DFT results

When mobile electrons in La2YInO6 (space group P2_1/c) is calculated with HSE06 with spin–orbit coupling, the maximum power factor per unit relaxation time (PF/τ) for Seebeck magnitudes ≥ 100 μV/K at 300 K is 2.9 ×10¹⁰ W/(m K² s).
We ran r2SCAN with spin–orbit coupling on mobile electrons in Sb2Te2Se (space group R3m) (remark: The undoped crystal's own electrons and holes change the coefficient by 10 μV/K or more up to 10¹⁸ per cm³ at 300 K, up to 10¹⁹ at 600 K and up to 10²⁰ at 900 K, and the second set's often at heavier doping and lower temperature too. Those values, of which some even have their sign reversed, hang on the gap, and on giving electrons and holes the same relaxation time. r2SCAN usually makes a gap too narrow. HSE06 gives these bands a gap of 0.28 eV) and found that its maximum power factor per unit relaxation time (PF/τ) for Seebeck magnitudes ≥ 100 μV/K at 600 K is 45 ×10¹⁰ W/(m K² s).
When p-type carriers in LaNb7O19 (space group P321) is calculated with HSE06 with spin–orbit coupling, the maximum S²σ/τ at 300 K is 4.6 ×10¹⁰ W/(m K² s), the maximum S²σ/τ at 600 K is 7.5 ×10¹⁰ W/(m K² s) and the maximum S²σ/τ at 900 K is 11 ×10¹⁰ W/(m K² s).
We ran r2SCAN with spin–orbit coupling on mobile electrons in YSi3N5 (space group P2_12_12_1) and found that its maximum S²σ/τ at 900 K is 19 ×10¹⁰ W/(m K² s).
We ran HSE06 with spin–orbit coupling on holes in HP2-SiS2 (space group P21/c) and found that its maximum S²σ/τ at 300 K is 8.1 ×10¹⁰ W/(m K² s), its maximum S²σ/τ at 600 K is 10 ×10¹⁰ W/(m K² s) and its maximum S²σ/τ at 900 K is 13 ×10¹⁰ W/(m K² s).
When mobile electrons in Ba2CaBi2 (space group Cmc2_1) is calculated with HSE06 with spin–orbit coupling, the maximum S²σ/τ at 300 K is 5.0 ×10¹⁰ W/(m K² s), the maximum S²σ/τ at 600 K is 13 ×10¹⁰ W/(m K² s) and the maximum S²σ/τ at 900 K is 21 ×10¹⁰ W/(m K² s).
When p-type carriers in Bi2Ge2S5 (space group P-3m1) is calculated with r2SCAN with spin–orbit coupling (remark: The undoped crystal's own electrons and holes change the coefficient by 10 μV/K or more up to 10¹⁹ per cm³ at 600 K and up to 10²⁰ at 900 K, and the second set's often at heavier doping and lower temperature too. Those values hang on the gap, and on giving electrons and holes the same relaxation time. r2SCAN usually makes a gap too narrow. HSE06 gives these bands a gap of 0.62 eV), the maximum S²σ/τ at 900 K is 56 ×10¹⁰ W/(m K² s).
We ran HSE06 with spin–orbit coupling on mobile electrons in Cs2CdFe(CN)6 (space group Fm-3m) and found that its maximum power factor per unit relaxation time (PF/τ) for Seebeck magnitudes ≥ 100 μV/K at 300 K is 3.1 ×10¹⁰ W/(m K² s) and its maximum power factor per unit relaxation time (PF/τ) for Seebeck magnitudes ≥ 100 μV/K at 600 K is 7.6 ×10¹⁰ W/(m K² s).
We ran HSE06 with spin–orbit coupling on p-type carriers in Sb2Te3 (space group P-3m1) and found that its maximum S²σ/τ at 300 K is 14 ×10¹⁰ W/(m K² s), its maximum S²σ/τ at 600 K is 40 ×10¹⁰ W/(m K² s) and its maximum S²σ/τ at 900 K is 72 ×10¹⁰ W/(m K² s).
When mobile electrons in HfO2 (space group Pbca) is calculated with HSE06 with spin–orbit coupling, the maximum S²σ/τ at 900 K is 23 ×10¹⁰ W/(m K² s).
We ran HSE06 with spin–orbit coupling on p-type carriers in TiP-type HfAs and found that its maximum S²σ/τ at 600 K is 0.056 ×10¹⁰ W/(m K² s).
We ran HSE06 with spin–orbit coupling on electrons in BaSn2IF5 (space group Pmma) and found that its maximum S²σ/τ at 300 K is 16 ×10¹⁰ W/(m K² s), its maximum S²σ/τ at 600 K is 38 ×10¹⁰ W/(m K² s) and its maximum S²σ/τ at 900 K is 58 ×10¹⁰ W/(m K² s).
When mobile electrons in Ba2ZnO3 (space group C2/c) is calculated with HSE06 with spin–orbit coupling, the maximum S²σ/τ at 300 K is 5.1 ×10¹⁰ W/(m K² s), the maximum S²σ/τ at 600 K is 15 ×10¹⁰ W/(m K² s) and the maximum S²σ/τ at 900 K is 26 ×10¹⁰ W/(m K² s).
We ran HSE06 with spin–orbit coupling on p-type carriers in Rb3HSe2O8 (space group C2/c) (remark: The holes are so heavy that they may hop rather than move in bands, which the calculation assumes) and found that its maximum S²σ/τ at 300 K is 5.7 ×10¹⁰ W/(m K² s), its maximum S²σ/τ at 600 K is 6.8 ×10¹⁰ W/(m K² s) and its maximum S²σ/τ at 900 K is 6.3 ×10¹⁰ W/(m K² s).
When mobile electrons in CaSc2S4 (space group Pnma) is calculated with r2SCAN with spin–orbit coupling, the maximum power factor per unit relaxation time (PF/τ) for Seebeck magnitudes ≥ 100 μV/K at 300 K is 4.5 ×10¹⁰ W/(m K² s).
We ran r2SCAN with spin–orbit coupling on mobile electrons in Ba3SrSn2 (space group Ibam) (remark: The undoped crystal's own electrons and holes change the coefficient by 10 μV/K or more up to 10¹⁸ per cm³ at 300 K, up to 10¹⁹ at 600 K and up to 10²⁰ at 900 K, and the second set's often at heavier doping and lower temperature too. Those values, of which some even have their sign reversed, hang on the gap, and on giving electrons and holes the same relaxation time. r2SCAN usually makes a gap too narrow) and found that its maximum S²σ/τ at 300 K is 21 ×10¹⁰ W/(m K² s), its maximum S²σ/τ at 600 K is 37 ×10¹⁰ W/(m K² s) and its maximum S²σ/τ at 900 K is 45 ×10¹⁰ W/(m K² s).